DFT results

At the r2SCAN+rVV10 level, K3Cu3Ta2Se8 in C2/c shows an effective hole mass parallel to b of 0.89 m_0, an effective hole mass 22° away from the [101] direction of 13 m_0 and an effective hole mass 9° away from the [10−1] direction of 20 m_0.
According to DFT (r2SCAN), ScSbO4 in P21/c has an effective hole mass parallel to b of 1.8 m_0, an effective hole mass 7° away from the [10−1] direction of 1.9 m_0 and an effective hole mass 7° away from the [101] direction of 2.1 m_0.
According to DFT (r2SCAN), KBiBeF6 in P21/m has an effective hole mass parallel to b of 5.3 m_0, an effective hole mass 17° away from the [101] direction of 6.8 m_0 and an effective hole mass 11° away from the [10−1] direction of 17 m_0.
According to r2SCAN+rVV10, KTlAg2Cl6 in R3 has a m* of holes parallel to the (001) plane of 2.3 m_0 and a hole mass parallel to the c-axis of 1.6 m_0.
At the DFT (r2SCAN) level, Na2MgCuH5 in Cmc21 shows an effective mass of holes in the a direction of 0.64 m_0, a hole mass parallel to the c-axis of 1.9 m_0 and an effective hole mass parallel to b of 7.2 m_0.
According to DFT (r2SCAN), Gd2P3N7 in P-421m has a m* of holes parallel to the (001) plane of 1.9 m_0 and a hole mass parallel to the c-axis of 1.1 m_0.
According to r2SCAN+rVV10, KAgPuS3 in P21/m has an effective hole mass parallel to b of 0.66 m_0.
According to r2SCAN+rVV10, CsNa5Se3 in Cmcm has an effective hole mass parallel to b of 0.95 m_0, an effective mass of holes in the a direction of 5.1 m_0 and a hole mass parallel to the c-axis of 16 m_0.
At the r2SCAN+rVV10 level, ordered K0.5Na2.5Bi in P3m1 shows a m* of holes parallel to the (001) plane of 1.0 m_0 and a hole mass parallel to the c-axis of 47 m_0.
According to DFT (r2SCAN), Tl2CuMnS4 in Fddd has an effective mass of holes in the a direction of 0.34 m_0 and an effective hole mass parallel to b of 1.2 m_0.
At the r2SCAN+U level, SrMoSbO6 in P-31c shows a m* of holes parallel to the (001) plane of 3.7 m_0.
At the r2SCAN+rVV10 level, C13H9Cl2N5 in P-1 shows an effective hole mass 5° away from the [10−1] direction of 4.2 m_0, a mh* (10° from b) of 8.7 m_0 and an effective hole mass 23° away from the [1−11] direction of 24 m_0.
According to DFT (r2SCAN), Ag2O in Ibam has a hole mass parallel to the c-axis of 0.58 m_0, an effective mass of holes in the a direction of 1.4 m_0 and an effective hole mass parallel to b of 1.4 m_0.
According to r2SCAN+rVV10, Na2PbCl6 in R-3 has a m* of holes parallel to the (001) plane of 7.3 m_0 and a hole mass parallel to the c-axis of 1.2 m_0.
According to r2SCAN+rVV10, C10H18Cl3N2O5Tb in P-1 has an effective hole mass 8° away from the [110] direction of 3.7 m_0 and an effective hole mass 19° away from the [1−10] direction of 8.4 m_0.
According to r2SCAN+rVV10, Ca2ZnSbP in P21/m has an effective hole mass parallel to b of 0.096 m_0, a mh at 8° to the (100) plane normal of 0.70 m_0 and an effective hole mass along a direction tilted 8° from the c axis of 0.75 m_0.